Relaxed structures from a DFT study of S on N's site at the threading screw (c-type) dislocation in AlN (P63mc)

They can include metastable forms and reference structures, such as a clean host or a free molecule. Learned potentials proposed many of the starting structures, and made any amorphous part.

The defect in the dipole's cell (Al336N335S, net moment 1 μB), relaxed in r2SCAN:
672
Lattice="17.0646 -18.8737 2.4891 20.2065 18.8737 -2.4891 0 0 9.9566" pbc="T T T"
N 26.65 11.679 -1.414
N 17.383 11.674 -1.318
N 15.84 14.343 -1.293
N 20.467 11.693 -1.199
N 23.56 11.695 -1.232
N 18.922 14.404 -1.092
Al 14.234 9.883 -1.01
N 22.02 14.403 -1.045
Al 26.676 9.876 -0.87
Al 15.799 7.22 -0.817
Al 17.355 9.883 -0.757
Al 15.803 12.547 -0.811
N 20.467 17.108 -0.795
Al 25.112 7.193 -0.743
Al 23.564 9.89 -0.687
Al 25.128 12.577 -0.672
Al 17.337 4.504 -0.554
Al 18.896 7.191 -0.642
Al 22.002 7.196 -0.617
Al 20.456 9.889 -0.648
Al 18.909 12.586 -0.615
Al 22.017 12.585 -0.569
Al 20.438 4.501 -0.465
Al 23.549 4.506 -0.518
Al 17.352 15.279 -0.506
Al 20.466 15.279 -0.385
Al 18.881 1.811 -0.233
Al 21.979 1.812 -0.228
N 4.923 4.513 -0.109
N 31.252 1.875 -0.012
Al 1.818 0.887 0.088
Al 4.91 0.885 0.09
Al 35.982 0.885 0.131
N 7.984 4.623 0.097
Al 14.105 -0.923 0.198
Al 26.472 -0.854 0.183
N 9.337 2.082 0.178
N 32.844 4.526 0.199
N 27.923 -2.038 0.295
Al 7.947 0.928 0.252
Al 32.806 0.93 0.251
N 9.599 7.219 0.407
Al 15.76 -3.582 0.492
Al 25.053 -3.585 0.523
Al 6.46 3.6 0.481
N 11.068 -4.507 0.601
Al 29.712 -1.187 0.57
N 11.157 4.513 0.59
N 11.156 9.91 0.556
N 29.792 -4.531 0.7
Al 11.062 1.501 0.675
N 29.687 4.495 0.682
Al 12.662 -3.532 0.825
Al 7.981 6.356 0.811
N 12.707 7.213 0.766
Al 26.591 -6.348 0.913
Al 28.102 -3.81 0.899
Al 31.323 3.544 0.882
Al 9.449 3.778 0.885
N 28.184 7.194 0.885
N 14.256 9.906 0.89
N 12.868 1.967 1.036
N 26.635 9.879 1.03
N 7.985 -4.489 1.058
N 31.455 -1.893 1.088
N 26.564 4.542 1.125
N 14.274 4.558 1.099
N 15.811 7.213 1.082
N 17.363 9.896 1.141
N 15.818 12.59 1.081
Al 11.132 -6.292 1.18
N 9.57 -1.736 1.226
Al 11.116 6.31 1.172
N 25.063 7.21 1.152
N 23.539 9.904 1.213
N 25.099 12.597 1.231
Al 9.575 -9 1.32
Al 29.748 -6.309 1.297
N 4.912 -4.477 1.349
N 17.332 4.476 1.345
Al 29.78 6.277 1.28
N 18.893 7.184 1.257
N 21.98 7.195 1.283
Al 12.672 9.004 1.328
N 20.449 9.898 1.252
N 18.914 12.606 1.284
N 22.005 12.605 1.33
N 27.946 1.885 1.401
N 20.421 4.48 1.435
N 23.504 4.502 1.383
N 17.373 15.311 1.387
Al 9.57 -3.62 1.513
N 6.441 -1.775 1.53
Al 28.225 8.981 1.47
Al 14.228 11.697 1.485
N 20.467 15.305 1.512
Al 8.023 -6.304 1.554
Al 31.32 -3.613 1.628
N 34.41 -1.745 1.636
N 15.753 1.749 1.58
N 24.962 1.826 1.561
Al 12.697 3.685 1.561
Al 28.144 3.715 1.62
Al 14.232 6.346 1.58
Al 26.64 6.333 1.646
Al 15.788 9.007 1.629
N 3.365 -1.769 1.67
N 18.853 1.771 1.667
N 21.936 1.782 1.673
Al 25.102 8.997 1.723
Al 26.659 11.651 1.669
Al 15.802 14.367 1.745
Al 17.329 6.297 1.817
Al 18.896 8.988 1.805
Al 22 8.996 1.839
Al 17.354 11.681 1.757
Al 23.561 11.688 1.847
Al 6.478 -3.61 1.919
Al 15.761 3.607 1.916
Al 20.436 6.297 1.915
Al 23.539 6.313 1.865
Al 20.456 11.688 1.877
N 17.283 -0.93 1.988
N 20.388 -0.921 1.974
N 23.454 -0.916 1.996
N 26.368 -0.831 2.035
N 1.814 0.927 1.988
N 4.913 0.932 1.995
N 35.97 0.934 2.025
Al 25.07 3.648 1.964
Al 18.905 14.382 1.984
Al 22.016 14.38 2.032
Al 3.37 -3.6 2.079
N 14.082 -0.977 2.117
N 7.954 0.942 2.116
Al 29.291 0.87 2.076
Al 18.868 3.603 2.075
Al 21.971 3.611 2.088
Al 7.891 -0.885 2.226
Al 32.768 -0.928 2.24
Al 10.674 -0.713 2.207
Al 14.122 0.946 2.189
Al 26.446 0.982 2.236
N 32.778 0.979 2.171
N 18.879 -14.371 2.328
N 18.861 -3.612 2.256
N 21.971 -3.612 2.273
Al 4.905 -0.909 2.337
N 29.442 -0.851 2.339
Al 17.296 0.91 2.335
Al 23.472 0.928 2.348
Al 20.463 17.072 2.277
N 15.758 -14.369 2.418
N 20.426 -6.295 2.438
N 15.746 -3.62 2.387
N 25.078 -3.594 2.428
Al 27.937 -1.755 2.361
Al 1.813 -0.906 2.376
Al 35.969 -0.903 2.371
Al 20.398 0.913 2.365
N 10.979 1.004 2.44
N 6.479 3.625 2.386
N 17.321 -11.685 2.511
N 20.432 -11.674 2.483
N 18.876 -8.988 2.518
N 17.316 -6.3 2.49
N 23.543 -6.292 2.539
N 23.527 -11.637 2.607
N 15.769 -9.001 2.63
N 21.983 -8.972 2.555
N 14.207 -11.672 2.688
N 25.103 -8.979 2.743
N 14.207 -6.342 2.689
N 12.635 -3.684 2.729
Al 15.727 -1.77 2.726
Al 18.844 -1.783 2.661
Al 21.93 -1.781 2.671
Al 3.364 1.785 2.673
N 9.554 3.702 2.744
N 8.027 6.333 2.71
N 26.649 -6.287 2.813
N 28.148 -3.572 2.794
Al 24.97 -1.758 2.772
Al 6.443 1.788 2.775
Al 34.412 1.773 2.776
N 31.303 3.704 2.777
Al 17.327 -15.291 2.871
Al 20.429 -15.292 2.853
N 12.643 -8.996 2.884
Al 20.416 -4.479 2.91
Al 14.219 -15.29 3.031
Al 18.881 -12.595 3.03
N 11.075 -11.682 2.993
Al 17.319 -4.482 2.965
Al 23.518 -4.475 2.997
Al 9.494 1.855 3.045
Al 4.913 4.489 2.966
Al 15.778 -12.595 3.13
Al 21.974 -12.582 3.08
Al 17.334 -9.899 3.142
Al 20.428 -9.885 3.107
Al 18.877 -7.185 3.069
Al 21.972 -7.173 3.099
N 11.086 -6.306 3.08
N 11.157 6.284 3.072
Al 23.515 -9.862 3.227
N 9.536 -8.992 3.219
Al 15.788 -7.208 3.192
N 29.772 -6.239 3.197
Al 14.238 -4.543 3.175
Al 7.978 4.528 3.229
Al 32.901 4.537 3.245
N 29.74 6.303 3.182
N 12.711 8.976 3.229
Al 14.232 -9.892 3.323
Al 25.069 -7.181 3.286
Al 26.607 -4.468 3.281
Al 12.722 -1.963 3.318
Al 31.396 1.96 3.325
Al 12.676 -12.582 3.374
N 9.429 -3.724 3.382
N 28.194 8.989 3.37
N 14.29 11.656 3.383
Al 26.634 -9.867 3.482
Al 12.679 -7.208 3.477
N 7.962 -6.33 3.454
N 31.338 -3.523 3.546
N 12.665 3.525 3.458
N 28.062 3.791 3.483
N 14.247 6.274 3.475
N 26.596 6.353 3.547
Al 9.565 7.198 3.478
N 15.817 8.97 3.527
Al 11.123 -9.902 3.622
Al 28.189 -7.168 3.601
N 25.08 9.005 3.623
Al 11.125 9.887 3.636
N 26.642 11.67 3.57
N 15.892 14.337 3.631
Al 11.102 -4.52 3.667
N 29.623 1.439 3.742
Al 11.072 4.502 3.689
N 17.347 6.266 3.716
N 18.914 8.969 3.704
N 22 8.988 3.74
N 17.393 11.661 3.652
N 23.557 11.702 3.747
Al 9.57 -7.214 3.839
Al 29.711 -4.434 3.778
N 6.438 -3.574 3.828
N 10.966 -1.368 3.803
N 15.779 3.562 3.807
Al 29.764 4.508 3.754
N 20.442 6.273 3.815
N 23.528 6.29 3.768
N 20.471 11.688 3.778
N 25.06 3.601 3.876
Al 12.662 7.191 3.857
N 18.942 14.389 3.885
N 22.029 14.403 3.933
N 3.352 -3.571 3.978
N 18.877 3.572 3.974
N 21.972 3.577 3.988
Al 28.22 7.199 3.954
Al 14.237 9.869 3.971
N 7.913 -0.865 4.073
N 14.113 0.865 4.103
N 26.515 0.901 4.089
Al 26.667 9.876 4.113
Al 7.974 -4.597 4.175
Al 9.292 -2.057 4.206
N 4.894 -0.874 4.236
N 32.818 -0.856 4.164
N 17.296 0.875 4.228
Al 27.951 2.071 4.208
Al 14.191 4.486 4.154
Al 15.777 7.185 4.161
Al 25.085 7.229 4.242
Al 17.352 9.869 4.218
Al 15.825 12.541 4.152
N 20.502 17.104 4.178
N 1.812 -0.876 4.274
N 35.98 -0.868 4.263
N 20.41 0.88 4.264
N 23.501 0.886 4.251
Al 12.439 1.762 4.258
Al 26.601 4.615 4.26
Al 18.885 7.184 4.334
Al 20.452 9.886 4.33
Al 23.555 9.902 4.294
Al 25.127 12.582 4.307
Al 4.912 -4.502 4.428
Al 17.307 4.492 4.422
Al 21.989 7.199 4.363
Al 18.916 12.574 4.363
Al 22.018 12.587 4.41
Al 31.305 -1.861 4.489
Al 20.424 4.499 4.513
Al 23.525 4.516 4.463
Al 17.387 15.262 4.471
N 15.798 -1.826 4.62
N 18.882 -1.812 4.559
N 21.994 -1.81 4.572
N 3.398 1.814 4.573
Al 15.694 1.802 4.6
Al 20.481 15.277 4.59
Al 6.443 -1.808 4.668
N 25.145 -1.79 4.673
Al 34.4 -1.796 4.666
N 6.531 1.812 4.676
Al 18.847 1.808 4.739
Al 25.042 1.844 4.696
N 34.488 1.833 4.668
N 17.325 -15.257 4.77
N 20.436 -15.259 4.754
N 20.443 -4.496 4.811
Al 3.361 -1.806 4.754
Al 21.957 1.815 4.758
N 14.207 -15.25 4.927
N 18.884 -12.574 4.93
N 17.329 -4.508 4.863
N 23.58 -4.487 4.901
N 9.713 1.859 4.903
N 4.948 4.503 4.869
N 15.769 -12.571 5.03
N 21.992 -12.565 4.981
N 17.333 -9.894 5.042
N 20.44 -9.878 5.008
N 18.886 -7.193 4.969
N 22 -7.179 5
N 23.546 -9.867 5.125
N 15.79 -7.228 5.09
N 14.266 -4.619 5.07
Al 17.337 -0.883 5.061
Al 20.428 -0.882 5.054
Al 23.53 -0.867 5.085
Al 26.625 -0.748 5.145
Al 1.839 0.888 5.066
Al 4.948 0.882 5.079
Al 36.023 0.89 5.101
N 31.6 2.08 5.144
N 8.063 4.519 5.119
N 32.92 4.616 5.143
Al 17.326 -17.088 5.175
N 14.215 -9.876 5.221
N 25.114 -7.189 5.183
N 26.73 -4.489 5.193
N 12.912 -2.081 5.151
S 28.851 -1.605 5.193
Al 14.3 -0.928 5.224
Al 8.14 0.922 5.18
N 12.66 -12.532 5.266
Al 18.885 -3.579 5.335
Al 21.991 -3.577 5.35
Al 32.986 0.946 5.283
Al 18.882 -14.393 5.406
N 26.669 -9.88 5.381
N 12.651 -7.209 5.379
N 9.611 7.198 5.375
Al 15.78 -14.393 5.496
N 11.094 -9.889 5.523
N 28.241 -7.198 5.501
Al 20.433 -6.275 5.517
Al 15.788 -3.598 5.453
Al 25.114 -3.566 5.517
Al 6.484 3.581 5.476
N 11.157 9.88 5.535
Al 17.337 -11.696 5.589
Al 20.43 -11.685 5.561
Al 18.884 -8.985 5.595
Al 21.978 -8.971 5.635
Al 17.339 -6.287 5.564
Al 23.537 -6.271 5.622
N 11.091 -4.508 5.566
Al 29.881 1.447 5.607
N 11.179 4.505 5.582
Al 23.515 -11.665 5.694
Al 15.798 -9.004 5.71
N 9.541 -7.204 5.739
N 29.862 -4.545 5.7
Al 11.186 -1.502 5.653
N 29.745 4.49 5.654
Al 14.241 -11.675 5.762
Al 25.081 -8.983 5.819
Al 14.268 -6.353 5.783
Al 9.583 3.53 5.806
Al 8.019 6.296 5.781
N 12.705 7.191 5.753
Al 26.64 -6.302 5.875
Al 12.799 -3.777 5.859
Al 31.456 3.744 5.924
N 28.191 7.198 5.856
N 14.267 9.87 5.869
Al 12.681 -9 5.963
Al 28.252 -3.731 6.042
N 9.38 -1.964 6.018
N 28.047 1.917 6.034
N 14.263 4.485 6.036
N 26.649 9.897 6.012
Al 11.129 -11.684 6.079
Al 11.132 -6.308 6.145
N 7.974 -4.553 6.078
N 15.81 7.182 6.056
N 25.08 7.208 6.142
N 17.377 9.863 6.117
N 15.864 12.516 6.052
N 12.678 1.737 6.201
N 26.614 4.539 6.162
Al 11.114 6.285 6.162
N 18.902 7.172 6.235
N 20.459 9.89 6.231
N 23.548 9.904 6.194
N 25.113 12.607 6.206
Al 9.578 -8.997 6.297
Al 29.771 -6.33 6.283
N 4.914 -4.47 6.328
N 17.338 4.474 6.324
Al 29.781 6.28 6.253
N 21.993 7.185 6.263
Al 12.676 8.983 6.307
N 18.93 12.59 6.265
N 22.017 12.603 6.31
N 31.552 -1.845 6.369
N 20.438 4.471 6.414
N 23.535 4.475 6.363
Al 28.233 8.986 6.448
N 17.401 15.286 6.38
Al 9.55 -3.683 6.539
N 15.807 1.775 6.503
Al 12.677 3.617 6.49
Al 14.228 6.297 6.534
Al 14.254 11.654 6.461
N 20.487 15.302 6.489
Al 8.018 -6.343 6.557
Al 31.404 -3.689 6.638
N 34.519 -1.782 6.565
N 6.492 -1.745 6.564
N 25.115 1.747 6.592
N 18.884 1.771 6.639
Al 28.198 3.628 6.604
Al 26.663 6.333 6.646
Al 15.794 8.98 6.604
Al 26.684 11.682 6.647
N 3.388 -1.765 6.655
N 21.989 1.769 6.657
Al 25.114 9.002 6.705
Al 17.381 11.64 6.739
Al 17.335 6.291 6.796
Al 23.555 6.298 6.843
Al 18.908 8.973 6.785
Al 22.011 8.99 6.818
Al 23.575 11.691 6.825
Al 15.883 14.257 6.766
Al 6.486 -3.604 6.898
Al 15.771 3.609 6.894
Al 25.11 3.609 6.946
Al 20.447 6.289 6.894
Al 20.471 11.68 6.857
N 17.336 -0.93 6.965
N 20.436 -0.924 6.952
N 23.551 -0.934 6.973
N 1.847 0.928 6.966
N 4.96 0.934 6.974
N 36.029 0.933 7.005
Al 18.934 14.37 6.964
Al 22.034 14.38 7.011
N 17.356 -17.055 7.073
Al 3.379 -3.596 7.061
N 26.742 -0.982 7.082
N 14.296 -0.94 7.089
Al 30.205 -0.848 7.091
N 33.007 0.937 7.136
N 8.165 0.98 7.1
Al 18.881 3.601 7.05
Al 21.993 3.601 7.071
N 18.881 -3.612 7.235
N 21.994 -3.615 7.247
Al 8.124 -0.945 7.171
Al 11.566 0.719 7.18
Al 14.353 0.886 7.198
Al 26.772 0.963 7.222
N 18.895 -14.371 7.307
Al 4.947 -0.906 7.321
Al 33.05 -0.892 7.266
Al 17.341 0.911 7.308
Al 20.434 0.911 7.342
Al 23.552 0.91 7.329
N 30.073 0.872 7.292
Al 20.494 17.068 7.262
N 15.783 -14.36 7.395
N 20.435 -6.297 7.416
N 15.771 -3.622 7.359
N 25.115 -3.631 7.404
N 11.273 -0.998 7.413
Al 1.841 -0.905 7.356
Al 36.029 -0.905 7.351
N 6.501 3.622 7.371
N 17.332 -11.681 7.489
N 20.443 -11.68 7.462
N 18.883 -8.989 7.496
N 21.991 -8.984 7.534
N 17.327 -6.302 7.465
N 23.549 -6.301 7.52
N 23.55 -11.674 7.59
N 15.778 -8.991 7.61
Al 18.881 -1.782 7.642
Al 21.981 -1.783 7.647
Al 3.394 1.786 7.649
N 14.229 -11.643 7.662
N 25.103 -9.004 7.715
N 14.224 -6.328 7.683
N 12.695 -3.699 7.717
Al 15.804 -1.787 7.747
Al 25.103 -1.772 7.713
Al 6.516 1.771 7.71
N 9.611 3.685 7.712
N 8.039 6.342 7.672
Al 17.344 -15.29 7.849
Al 20.446 -15.293 7.831
N 26.652 -6.351 7.764
Al 34.49 1.791 7.793
N 31.339 3.663 7.785
N 12.648 -8.985 7.863
Al 17.335 -4.486 7.939
Al 20.43 -4.48 7.888
N 28.21 -3.752 7.885
Al 4.925 4.481 7.949
Al 14.246 -15.276 7.996
Al 18.888 -12.595 8.009
N 11.09 -11.669 7.983
Al 18.884 -7.187 8.048
N 11.091 -6.281 8.046
Al 23.528 -4.479 7.979
Al 12.753 -1.854 8.019
Al 15.789 -12.586 8.106
Al 21.984 -12.594 8.061
Al 17.34 -9.896 8.122
Al 20.432 -9.889 8.086
Al 21.977 -7.181 8.078
Al 31.393 1.797 8.068
N 11.161 6.306 8.063
Al 23.523 -9.889 8.203
N 9.541 -8.975 8.198
Al 15.8 -7.202 8.179
N 29.793 -6.331 8.179
Al 14.269 -4.527 8.203
Al 8.007 4.541 8.158
N 29.733 6.251 8.154
N 12.71 8.989 8.206
Al 14.242 -9.875 8.304
Al 25.066 -7.212 8.258
Al 26.581 -4.568 8.265
Al 9.521 1.962 8.3
Al 32.912 4.504 8.266
N 28.198 8.97 8.348
Al 12.713 -12.534 8.362
N 9.583 -3.523 8.437
Al 28.157 -1.985 8.37
N 12.818 3.726 8.36
N 14.286 6.331 8.435
N 14.273 11.67 8.363
Al 26.633 -9.891 8.459
Al 12.683 -7.197 8.451
N 8.003 -6.273 8.451
N 31.477 -3.799 8.488
N 28.185 3.461 8.52
N 26.642 6.273 8.538
Al 9.566 7.201 8.461
N 15.823 8.994 8.504
Al 11.126 -9.89 8.605
Al 28.188 -7.205 8.585
Al 11.143 4.517 8.648
N 25.097 8.984 8.601
Al 11.121 9.887 8.613
Al 11.175 -4.502 8.665
N 29.904 -1.509 8.711
Al 29.795 4.445 8.741
N 17.358 6.278 8.698
N 23.541 6.278 8.74
N 18.917 8.976 8.685
N 22.005 8.985 8.718
Al 9.588 -7.195 8.83
Al 29.806 -4.55 8.771
N 6.471 -3.56 8.789
N 11.279 1.371 8.779
N 15.81 3.577 8.804
N 25.075 3.57 8.836
N 20.451 6.275 8.794
Al 12.678 7.208 8.823
N 18.896 3.574 8.95
Al 28.233 7.176 8.943
N 3.374 -3.57 8.959
N 14.332 0.867 9.046
N 21.987 3.575 8.968
Al 8.057 -4.488 9.133
N 8.134 -0.861 9.086
N 32.986 -0.883 9.109
N 26.643 0.844 9.133
Al 31.595 -2.081 9.224
Al 9.803 -1.764 9.242
N 4.952 -0.873 9.213
N 17.35 0.876 9.207
N 20.429 0.878 9.239
N 23.522 0.871 9.22
Al 12.953 2.057 9.181
Al 26.674 4.483 9.199
Al 14.273 4.595 9.153
N 1.839 -0.877 9.254
N 36.02 -0.876 9.252
Al 4.944 -4.492 9.404
N 18.846 -1.812 9.541
N 21.946 -1.817 9.543
Al 28.293 1.71 9.487
N 3.368 1.816 9.547
Al 6.551 -1.801 9.583
N 15.715 -1.812 9.648
N 25.015 -1.839 9.598
N 6.451 1.829 9.605
Al 15.802 1.809 9.64
Al 25.09 1.825 9.624
N 20.45 -15.258 9.731
Al 3.399 -1.804 9.726
Al 34.466 -1.806 9.695
N 34.408 1.816 9.694
N 17.339 -15.255 9.75
N 17.3 -4.501 9.842
N 20.417 -4.5 9.788
N 14.228 -15.247 9.901
N 18.885 -12.572 9.909
N 18.871 -7.19 9.949
N 23.529 -4.508 9.879
N 12.534 -1.859 9.877
N 15.771 -12.566 10.006
N 21.994 -12.572 9.961
N 17.324 -9.885 10.022
N 20.434 -9.881 9.987
N 21.982 -7.188 9.977
Al 17.294 -0.88 10.05
Al 20.399 -0.882 10.03
Al 23.478 -0.881 10.049
N 23.537 -9.878 10.1
N 15.762 -7.2 10.076
N 26.582 -4.619 10.146
N 14.183 -4.52 10.093
Al 17.36 -17.085 10.157
N 14.208 -9.877 10.203
N 25.081 -7.227 10.158
N 12.664 -12.556 10.26
N 12.635 -7.203 10.349
Al 18.862 -3.579 10.313
Al 21.961 -3.579 10.327
Al 18.891 -14.39 10.385
N 26.663 -9.883 10.361
Al 15.79 -14.385 10.472
Al 20.431 -11.687 10.54
N 11.089 -9.9 10.503
N 28.216 -7.202 10.489
Al 17.324 -6.28 10.547
Al 20.42 -6.277 10.494
Al 17.336 -11.69 10.567
Al 18.879 -8.983 10.574
Al 21.972 -8.976 10.611
Al 23.519 -6.284 10.594
Al 14.24 -11.679 10.748
Al 23.518 -11.671 10.664
Al 15.785 -8.99 10.69
N 9.543 -7.201 10.726
Al 25.067 -9 10.798
Al 14.224 -6.3 10.755
Al 12.674 -8.996 10.941
Al 11.121 -11.704 11.051
N 17.326 -17.058 12.057
